DFT results

Crystal  Symmetry  Theory  Energy offset between the first and second valence bands [eV]
monoclinic BaH₄I₂O₁₀·2H₂O  C2/c  r2SCAN  0.00
tetragonal NiSi₃P₄  I4̄2m  r2SCAN  0.00
hexagonal Ag₂HfF₆  P6̄2m  r2SCAN  0.00
orthorhombic BaTm₂ZnO₅  Pnma  r2SCAN  0.00
rhombohedral La₇CoCl₁₂  R3̄  r2SCAN+rVV10  0.00
monoclinic CsTlBeF₄  P2₁/m  r2SCAN  0.00
BaLa4Ti4O15  P-3c1  r2SCAN  0.00
monoclinic C₉H₈Br₂O₃  P2₁  r2SCAN+rVV10  0.09
InGaCl4  Pnma  r2SCAN+rVV10  0.00
K2CaThSe4  P2/m  r2SCAN+rVV10  0.01
triclinic PdC₈O₂N₂H₁₀I₂  P1̄  r2SCAN+rVV10  0.23
tetragonal Zr₂Ni₂InBi  I4̄2d  r2SCAN  0.00
hexagonal PbCdOS  P6₃mc  r2SCAN  0.00
tetragonal CsAg₇S₄  P4/n  r2SCAN  0.00
tetragonal Li₅La₅Si₄N₁₂  P4̄b2  r2SCAN  0.00
hexagonal Y₃WO₆(BO₃)  P6₃  r2SCAN  0.00
Na4Ga3Ge3O12Br  P-43n  r2SCAN  0.00
SrNbH5  Pnnm  r2SCAN  0.00
orthorhombic TlNbV₂O₈  Pnma  r2SCAN  0.00
monoclinic C₂H₈N₄O₃  P2₁/c  r2SCAN+rVV10  0.00
cubic NaInBr₂  Fd3̄m  r2SCAN+rVV10  0.00
trigonal CaSn₂S₃  P3̄m1  r2SCAN  2.06
RbCdAuS2  Pcca  r2SCAN+rVV10  0.21
monoclinic NH₄La(C₂O₄)₂  P2₁/c  r2SCAN+rVV10  0.00
hexagonal RbLaO₂  P6₃/mmc  r2SCAN  0.00
monoclinic C₆H₁₄Bi₂I₈N₂O₄S₂  P2₁  r2SCAN+rVV10  0.00
rhombohedral TlClO₃  R3m  r2SCAN  0.29
TbTmH2Br4  P-6m2  r2SCAN+rVV10  0.32
Ba2H2Se  P-3m1  r2SCAN+rVV10  0.33
tetragonal Ra₂Ca₂P₂O  I4/mmm  r2SCAN+rVV10  0.00
hexagonal KCaBO₃  P6₃/mmc  r2SCAN  0.00
CsSb2F7  C2/c  r2SCAN  0.31